First-principles data

MgZn3O4 (010) [Amm2], thickness t = 11.9 Å by DFT (PBE) → surface energy 2.55 J/m²
Co3Ge2 [P-6m2], (11-20) surface, 7.7 Å film by SevenNet-l3i5 (machine-learned potential) → surface energy 1.31 J/m²
B2 RuAl (110), thickness t = 4.2 Å by DFT (PBEsol) → surface energy 2.64 J/m²
InCu3O2 [P2], (100) surface, 9.1 Å film by PBE+U (remark: doubtful: it includes the strain energy of another functional's geometry) → surface energy 0.47 J/m²
TiTaNbC3 [I4mm], (110) surface, 6.7 Å film by DFT (PBE) → surface energy 1.49 J/m²
NbRuCoAl (110) [P4mm], thickness t = 4.3 Å by r2SCAN meta-GGA (remark: doubtful: it includes the strain energy of another functional's geometry) → surface energy 1.99 J/m²
In2PSb (11-20) [R-3m], thickness t = 5.9 Å by MACE-MPA-0 (machine-learned potential) → surface energy 0.35 J/m²
PtPd2 (001) [I4/mmm], thickness t = 11.9 Å by DFT (PBE) → surface energy 1.57 J/m²
Rb2SbCl6 [Fm-3m], (111) surface, 11.7 Å film by DFT (PBEsol) → surface energy 0.06 J/m²
Au3Ag [C2/m], (010) surface, 5.7 Å film by PW91 (remark: doubtful: it includes the strain energy of another functional's geometry) → surface energy 1.23 J/m²
Co2NiSi6 (100) [I4/mmm], thickness t = 7.5 Å by WC (remark: doubtful: it includes the strain energy of another functional's geometry) → surface energy 1.89 J/m²
zinc-blende AlAs (110) [F-43m], thickness t = 8.1 Å by DFT (PBE) → surface energy 0.70 J/m²
CoFe [Imma], (001) surface, 11.9 Å film by DFT (PBEsol) → surface energy 2.64 J/m²
Ta2CAl [R-3m], (11-20) surface, 9.2 Å film by MS2 (remark: doubtful: it includes the strain energy of another functional's geometry) → surface energy 2.78 J/m²
Sc2O3 [C2/m], (100) surface, 5.6 Å film by rigid-ion Morse (force field) → surface energy 1.48 J/m²
delafossite CuInO2 (10-10), thickness t = 4.8 Å by DFT (PBEsol) → surface energy 1.45 J/m²